Simulation summary

Crystal, Space group, System, expt., Method, Elastic Debye temperature [K]
Pt2 Si2 Zn1, "C2/m, #12", -, -, PBEsol, 316.5
Al1 As2 In3 Sb2, "Pmm2, #25", -, -, PBEsol, 231.4
ordered Ta₀.₆Nb₀.₄C, "Immm, #71", -, -, PBEsol, 644.5
Nb1 Ni1 Ta1, "Fmmm, #69", -, -, PBEsol, 340.0
vanadium(II) sulfide, "I4₁md, #109", -, -, PBEsol, 663.5
Ni1 Pt1 Zn7, "Fmm2, #42", at the lattice parameters of PtZn₇Ag, -, PBEsol, 235.9
As1 B2 P1, "I-42d, #122", -, -, HSE06, 856.8
Ga4PAsSb2, Amm2, at 1 GPa, -, r2SCAN, 321.0
Ta2Nb3Pt, Cmmm, -, -, PBEsol, 303.1
Ge1 S2 Se2 Zn3, "Cmmm, #65", -, -, PBEsol, 349.2
Ta2 Ti1 W8, "C2/m, #12", -, -, r2SCAN, 326.1
Ge1 Hg1 Li2 S2 Se2, "Fmm2, #42", -, -, HSE06, 231.3
Pt5 Rh1, "Cmmm, #65", -, -, HSE06, 165.9
B2 P1 Sb1, "R3m, #160", -, -, r2SCAN, 646.3
NpSe, Pm-3m, -, -, PBEsol, 240.3
Br2 Cl1 Cs2 I1 Pt1, "Pm, #6", -, -, PBEsol, 107.7
Bi2 Co1 Hf4 Zr2, "Amm2, #38", -, -, PBEsol, 285.8
Fe1 Si2 Ti2, "Immm, #71", -, -, PBEsol, 646.0
ordered Mg₀.₅Hg₀.₅S, "P3m1, #156", -, -, LDA, 191.1
Au2 Ba1, "P6/mmm, #191", -, -, r2SCAN, 144.0
Mo2RhNi, P4/mmm, -, -, PBEsol, 490.9
Ag1 Mn1 Pd4, "P-1, #2", -, -, MACE-MPA-0 (machine-learned potential), 281.4
O9 Pb1 Si4, "C2, #5", -, -, HSE06, 597.8
elemental tin, "P6₃/mmc, #194", -, "Sn (white, I41/amd): Debye temperature 189 K", r2SCAN, 215.6